Computed values

Formula; Space group; Case; Theory; Result; experimental value
CsSbSe2; P21/c, No. 14; -; r2SCAN; mean atomic volume 38.2 Å3/atom; -
Mg2HfSn2Se8(100) slab; C2/m, No. 12; -; r2SCAN+rVV10; surface formation energy 0.43 J/m^2; -
Al2BiSb; I-42d, No. 122; -; DD-RSH-CAM with spin-orbit coupling; calculated E_gap 0.94 eV; -
BS (boron monosulfide); R-3m, No. 166; -; HSE06; "calculated minimum direct band gap 4.51 eV; mass density 2.22 g/cm³; E_hull (compound itself excluded from the hull) 11 meV atom⁻¹"; -
Ni3Ga2Ge(20-21) slab; P63/mmc, No. 194; no spin; r2SCAN; surface formation energy 1.69 J/m^2; -
Cs3TiS3(10-1) slab; C2/m, No. 12; -; r2SCAN; surface formation energy 0.23 J/m^2; -
Ga2Al4Sb3As3; P-4m2; -; r2SCAN+rVV10; mean atomic volume 25.6 Å3/atom; -
Cs5As3O10; C2/c, No. 15; -; r2SCAN+rVV10; ΔH_f -1.83 eV per atom; -
K7Tl3Hg9MoS20; C2, No. 5; -; r2SCAN+rVV10; mean atomic volume 27.1 Å3/atom; -
CaFe2O4-type NaCrTiO4; -; -; r2SCAN; mean atomic volume 10.2 Å3/atom; -
Ca3In4O9; C2/m, No. 12; -; r2SCAN+rVV10; bulk modulus B_0 150 GPa; -
Mn11Ge8; Pnma; -; r2SCAN; net magnetization 1.72 Bohr magnetons per atom; saturation moment per atom = 0.029 μB (Mn11Cr8 type, ferromagnetic state above 150 K)
K12BiNb3O16; R3m; neutral O vacancy, O-rich; r2SCAN; energy of formation 2.02 eV; -
hcp lanthanum; -; -; r2SCAN+rVV10; cohesive energy per atom 4.21 eV per atom; La (hexagonal, P63/mmc): cohesive energy = 4.47 eV per atom
In3Te2(0001) slab; P-3m1, No. 164; -; r2SCAN+rVV10; surface formation energy 0.17 J/m^2; -
TaW3; C2/m, No. 12; -; PBEsol; bulk modulus B_0 294 GPa; -